{"formula": "ZnAuAgSiTe4", "sg": "I-4", "xc": "PET-OMat-S (machine-learned potential)", "G_H [GPa]": 17.37, "E_VRH [GPa]": 45.95, "highest phonon frequency at q = 0 for the cell used in the calculation [cm^-1]": 311.9, "mixing energy relative to Au2ZnSiTe4 and Ag2ZnSiTe4 in the I-42m structure [meV/atom]": 1.308, "Poisson's ratio ν_H in the Hill approximation": 0.323, "polycrystalline longitudinal sound velocity [km s⁻¹]": 3.281}
{"formula": "scandium aluminum silver selenide ScAl4AgSe8", "sg": "R3m", "xc": "PBEsol", "G_H [GPa]": 23.51, "E_VRH [GPa]": 63.44, "highest phonon frequency at q = 0 for the cell used in the calculation [cm^-1]": 369.4, "mixing energy relative to Sc5AgSe8 and Al5AgSe8 in the F-43m structure [meV/atom]": 14.80, "Poisson's ratio ν_H in the Hill approximation": 0.349, "polycrystalline longitudinal sound velocity [km s⁻¹]": 4.611}
{"formula": "Ca-Ag-Y compound Ca2AgY", "sg": "P4mm", "xc": "PET-OMAD-S (machine-learned potential)", "G_H [GPa]": 16.85, "E_VRH [GPa]": 42.61, "elastic constant C11 [GPa]": 58.18, "elastic constant C12 [GPa]": 18.07, "elastic constant C13 [GPa]": 20.21, "elastic constant C33 [GPa]": 41.11}
{"formula": "Al2Zr2Sc4ON", "sg": "I4/mmm", "xc": "PET-OMat-S (machine-learned potential)", "G_H [GPa]": 66.35, "E_VRH [GPa]": 166.6, "elastic constant C11 [GPa]": 210.9, "elastic constant C12 [GPa]": 49.84, "elastic constant C13 [GPa]": 72.16, "elastic constant C33 [GPa]": 211.3}
{"formula": "Ga2Al2CdZnO8", "sg": "C2/m", "xc": "MACE-MPA-0 (machine-learned potential)", "G_H [GPa]": 75.53, "E_VRH [GPa]": 198.5, "highest phonon frequency at q = 0 for the cell used in the calculation [cm^-1]": 687.6, "mixing energy relative to ZnCdGa4O8 and ZnCdAl4O8 in the C2/m structure [meV/atom]": 11.58, "Poisson's ratio ν_H in the Hill approximation": 0.314, "polycrystalline longitudinal sound velocity [km s⁻¹]": 7.143}
{"formula": "silver hafnium chloride Ag2HfCl6", "sg": "R-3", "xc": "PET-MAD-S 1.6 (machine-learned potential)", "G_H [GPa]": 6.66, "E_VRH [GPa]": 17.56, "elastic constant C11 [GPa]": 23.61, "elastic constant C12 [GPa]": 11.68, "elastic constant C13 [GPa]": 10.82, "elastic constant C33 [GPa]": 33.17}
{"formula": "barium palladium bismuth oxide BaPdBiO6", "sg": "P312", "xc": "MACE-MPA-0 (machine-learned potential)", "G_H [GPa]": 25.65, "E_VRH [GPa]": 68.97, "elastic constant C11 [GPa]": 143.3, "elastic constant C12 [GPa]": 80.24, "elastic constant C13 [GPa]": 41.40, "elastic constant C33 [GPa]": 88.83}
{"formula": "yttrium gallium hydride YGaH6", "sg": "R-3m", "xc": "PET-MAD-S 1.6 (machine-learned potential)", "G_H [GPa]": 23.76, "E_VRH [GPa]": 61.81, "elastic constant C11 [GPa]": 115.6, "elastic constant C12 [GPa]": 34.86, "elastic constant C13 [GPa]": 14.40, "elastic constant C33 [GPa]": 109.1}
{"formula": "Zr-V-W compound ZrVW", "sg": "P4/nmm", "xc": "MACE-MPA-0 (machine-learned potential)", "G_H [GPa]": 28.62, "E_VRH [GPa]": 80.61, "elastic constant C11 [GPa]": 247.7, "elastic constant C12 [GPa]": 101.0, "elastic constant C13 [GPa]": 118.6, "elastic constant C33 [GPa]": 164.8}
{"formula": "Sn2Ca4Se7S", "sg": "Pm", "xc": "PBEsol", "G_H [GPa]": 25.68, "E_VRH [GPa]": 65.82, "highest phonon frequency at q = 0 for the cell used in the calculation [cm^-1]": 279.0, "mixing energy relative to Ca2SnS4 and Ca2SnSe4 in the Pbam structure [meV/atom]": -4.235, "Poisson's ratio ν_H in the Hill approximation": 0.281, "polycrystalline longitudinal sound velocity [km s⁻¹]": 4.261}
{"formula": "La3YNi4", "sg": "Cm", "xc": "MACE-MPA-0 (machine-learned potential)", "G_H [GPa]": 14.65, "E_VRH [GPa]": 40.41, "highest phonon frequency at q = 0 for the cell used in the calculation [cm^-1]": 147.3, "mixing energy relative to LaNi and YNi in the Cmcm structure [meV/atom]": 6.346, "Poisson's ratio ν_H in the Hill approximation": 0.379, "polycrystalline longitudinal sound velocity [km s⁻¹]": 3.296}
{"formula": "Sn2GeSe3", "sg": "P3m1", "xc": "MACE-MPA-0 (machine-learned potential)", "remark": "doubtful", "G_H [GPa]": 22.28, "E_VRH [GPa]": 58.37, "elastic constant C11 [GPa]": 78.86, "elastic constant C12 [GPa]": 29.29, "elastic constant C13 [GPa]": 43.66, "elastic constant C33 [GPa]": 70.57}
{"formula": "Ca-Zn compound Ca4Zn", "sg": "I4/mmm", "xc": "PET-OMAD-S (machine-learned potential)", "G_H [GPa]": 13.56, "E_VRH [GPa]": 33.71, "elastic constant C11 [GPa]": 45.20, "elastic constant C12 [GPa]": 7.61, "elastic constant C13 [GPa]": 14.99, "elastic constant C33 [GPa]": 31.74}
{"formula": "hafnium zirconium niobium nitride HfZrNbN2", "sg": "R3m", "xc": "PET-OMAD-S (machine-learned potential)", "G_H [GPa]": 101.8, "E_VRH [GPa]": 263.4, "elastic constant C11 [GPa]": 366.0, "elastic constant C12 [GPa]": 114.8, "elastic constant C13 [GPa]": 148.4, "elastic constant C33 [GPa]": 356.7}
{"formula": "Zr-Rh-Pd-Cu compound ZrRhPdCu", "sg": "Pmmm", "xc": "PET-OMat-S (machine-learned potential)", "G_H [GPa]": 76.40, "E_VRH [GPa]": 199.3, "Poisson's ratio ν_H in the Hill approximation": 0.304, "polycrystalline longitudinal sound velocity [km s⁻¹]": 5.253, "polycrystalline transverse sound velocity [km s⁻¹]": 2.787, "Debye characteristic temperature from elastic data [K]": 373.0}
{"formula": "Hf-Ta-Al compound HfTaAl2", "sg": "P4/mmm", "xc": "PET-OMat-S (machine-learned potential)", "G_H [GPa]": 65.27, "E_VRH [GPa]": 168.1, "elastic constant C11 [GPa]": 167.5, "elastic constant C12 [GPa]": 125.1, "elastic constant C13 [GPa]": 100.8, "elastic constant C33 [GPa]": 201.1}
{"formula": "hexagonal molybdenum phosphide", "xc": "PET-OMAD-S (machine-learned potential)", "G_H [GPa]": 111.8, "E_VRH [GPa]": 286.5, "elastic constant C11 [GPa]": 301.5, "elastic constant C12 [GPa]": 126.3, "elastic constant C13 [GPa]": 185.7, "elastic constant C33 [GPa]": 427.4}
{"formula": "calcium yttrium zinc germanide CaYZn2Ge2", "sg": "P-3m1", "xc": "PET-OMat-S (machine-learned potential)", "G_H [GPa]": 43.13, "E_VRH [GPa]": 104.5, "elastic constant C11 [GPa]": 155.2, "elastic constant C12 [GPa]": 37.05, "elastic constant C13 [GPa]": 34.07, "elastic constant C33 [GPa]": 66.86}
{"formula": "TaTe2H", "sg": "R3m", "xc": "LDA", "G_H [GPa]": 34.17, "E_VRH [GPa]": 82.55, "elastic constant C11 [GPa]": 173.6, "elastic constant C12 [GPa]": 40.37, "elastic constant C13 [GPa]": 13.27}
{"formula": "Zn4HgS4Te", "sg": "R3m", "xc": "PET-MAD-S 1.6 (machine-learned potential)", "G_H [GPa]": 25.97, "E_VRH [GPa]": 68.54, "elastic constant C11 [GPa]": 97.82, "elastic constant C12 [GPa]": 47.38, "elastic constant C13 [GPa]": 39.33, "elastic constant C33 [GPa]": 123.0}
{"formula": "Cu-Ag compound CuAg8", "sg": "I4/mmm", "xc": "EAM (force field)", "G_H [GPa]": 34.11, "E_VRH [GPa]": 92.87, "elastic constant C11 [GPa]": 168.5, "elastic constant C12 [GPa]": 66.59, "elastic constant C13 [GPa]": 99.50, "elastic constant C33 [GPa]": 136.0}
{"formula": "HgZn2CdSSe3", "sg": "Cm", "xc": "Stillinger-Weber (force field)", "G_H [GPa]": 28.47, "E_VRH [GPa]": 74.32, "highest phonon frequency at q = 0 for the cell used in the calculation [cm^-1]": 421.1, "mixing energy relative to HgZn3SSe3 and HgCd3SSe3 in the Cm structure [meV/atom]": 7.990, "Poisson's ratio ν_H in the Hill approximation": 0.305, "polycrystalline longitudinal sound velocity [km s⁻¹]": 4.100}
{"formula": "gallium aluminum phosphide GaAl2P3", "sg": "C222", "xc": "PBEsol", "G_H [GPa]": 47.97, "E_VRH [GPa]": 121.4, "Poisson's ratio ν_H in the Hill approximation": 0.265, "empirically predicted hardness H_V [GPa]": 7.243, "polycrystalline longitudinal sound velocity [km s⁻¹]": 7.140}
{"formula": "cadmium mercury zinc telluride Cd2HgZnTe4", "sg": "P-4m2", "xc": "LDA", "G_H [GPa]": 16.80, "E_VRH [GPa]": 45.25, "elastic constant C11 [GPa]": 75.96, "elastic constant C12 [GPa]": 29.16, "elastic constant C13 [GPa]": 42.44}
{"formula": "Bi4SSe5", "sg": "C2/m", "xc": "PET-MAD-S 1.6 (machine-learned potential)", "G_H [GPa]": 16.39, "E_VRH [GPa]": 40.82, "Poisson's ratio ν_H in the Hill approximation": 0.246, "polycrystalline longitudinal sound velocity [km s⁻¹]": 2.652, "polycrystalline transverse sound velocity [km s⁻¹]": 1.540, "Debye characteristic temperature from elastic data [K]": 163.1}
{"formula": "Ni-Zn-Al compound NiZn2Al6", "sg": "P-62m", "xc": "MACE-MPA-0 (machine-learned potential)", "G_H [GPa]": 25.43, "E_VRH [GPa]": 68.74, "elastic constant C11 [GPa]": 131.6, "elastic constant C12 [GPa]": 58.96, "elastic constant C13 [GPa]": 68.67, "elastic constant C33 [GPa]": 74.31}
{"formula": "silica", "sg": "C2221", "case": "2 GPa", "xc": "r2SCAN", "G_H [GPa]": 25.00, "E_VRH [GPa]": 58.83, "Poisson's ratio ν_H in the Hill approximation": 0.177, "polycrystalline longitudinal sound velocity [km s⁻¹]": 5.122, "polycrystalline transverse sound velocity [km s⁻¹]": 3.210, "observed": "SiO2 (amorphous) at ambient pressure: shear modulus = 30 GPa, Young's modulus = 70 GPa (bulk), Poisson's ratio = 0.17, longitudinal speed of sound = 5968 m/s (293 K, fused silica), transverse speed of sound = 3.76 km/s"}
{"formula": "zirconium copper aluminum silicide Zr3CuAl3Si2", "sg": "P-62m", "xc": "PBEsol", "G_H [GPa]": 80.36, "E_VRH [GPa]": 201.5, "elastic constant C11 [GPa]": 224.0, "elastic constant C12 [GPa]": 97.46, "elastic constant C13 [GPa]": 91.59, "elastic constant C33 [GPa]": 217.0}
{"formula": "potassium lutetium ruthenium hydride KLuRuH6", "sg": "F-43m", "xc": "PBEsol", "G_H [GPa]": 32.15, "E_VRH [GPa]": 82.83, "elastic constant C11 [GPa]": 126.5, "elastic constant C12 [GPa]": 34.41, "elastic constant C44 [GPa]": 25.19}
{"formula": "VHfSi2O7", "sg": "C2", "xc": "HISS", "G_H [GPa]": 82.73, "E_VRH [GPa]": 213.7, "largest atomic spin magnetic moment [Bohr magnetons]": 2.460, "Poisson's ratio ν_H in the Hill approximation": 0.291, "polycrystalline longitudinal sound velocity [km s⁻¹]": 7.358, "polycrystalline transverse sound velocity [km s⁻¹]": 3.993}
{"formula": "Hg6BeSe5Te2", "sg": "R3m", "xc": "PBEsol", "G_H [GPa]": 15.32, "E_VRH [GPa]": 41.72, "elastic constant C11 [GPa]": 72.33, "elastic constant C12 [GPa]": 38.12, "elastic constant C13 [GPa]": 36.60, "elastic constant C33 [GPa]": 88.04}
{"formula": "Hg6MgS2Se5", "sg": "R3m", "xc": "MACE-MPA-0+D3(BJ) (machine-learned potential)", "G_H [GPa]": 11.14, "E_VRH [GPa]": 30.98, "elastic constant C11 [GPa]": 68.21, "elastic constant C12 [GPa]": 39.08, "elastic constant C13 [GPa]": 34.44, "elastic constant C33 [GPa]": 73.70}